Calculated properties

Calculations on Fe5IrPt4 (Pmmm) with r²SCAN yield an average Fe Bader charge of 0.81 e, an average Ir Bader charge of -0.76 e and an average Pt Bader charge of -0.83 e.

Calculations on La8Zn2Ge (C2/m) with r²SCAN yield an average volume of lanthanum atoms by Bader partitioning of 30.2 Å3, an average volume of zinc atoms by Bader partitioning of 31.5 Å3 and an average volume of germanium atoms by Bader partitioning of 35.3 Å3.

With r²SCAN, we obtain for CuAgAuIn (F-43m) (remark: elastically unstable) a ρ of 11.8 g/cm^3.

With r2SCAN+rVV10, we obtain for Au3Sn2Bi2 (C2/m) a reflectance at a wavelength of 450 nm of 70 %, a reflectance at a wavelength of 550 nm of 69 %, a reflectance at a wavelength of 633 nm of 68 % and a reflectance at a wavelength of 650 nm of 68 %.

Calculations on Li2MgCdAs2 (P-4m2) with r²SCAN yield a splitting of the top two valence bands of 0.00 eV.

Calculations on TlCu2O2 (Imma) with r2SCAN+U yield an asymptotic Curie temperature of 19 K.

With r2SCAN+U, we obtain for MgCrSi2O6 (P2_1/c) a b-axis hole effective mass of 9.8 m₀.

Calculations on HfPd5Zn4 (P4/mmm) with r²SCAN yield a mean atomic volume of 14.7 Å3/atom.

With r²SCAN, we obtain for ZrNbMo (Imma) a plasma frequency ωp of 4.51 eV, a r.m.s. Fermi speed of 4.01 ×10⁵ m/s, a figure of merit ρ0λ of 10.8 ×10⁻¹⁶ Ω m², a lowest Drude plasma frequency of 4.21 eV, a largest principal plasma frequency of 4.99 eV and a resistivity–mean free path product along the best axis of 9.36 ×10⁻¹⁶ Ω m².

With r²SCAN, we obtain for Hf3Co5B2 (P4/mbm) a mean atomic volume of 12.2 Å3/atom.

Calculations on SnBi2Se (P2_1/m) with HSE yield a calculated energy gap of 0.00 eV.

With r2SCAN+rVV10, we obtain for Cs3K3Te2Se4 (P-62m) an E_hull of 45 meV atom⁻¹, a cohesive energy of 2.83 eV per atom, a ρ of 3.60 g/cm^3 and a formation energy per atom including spin-orbit coupling of -1.085 eV per atom.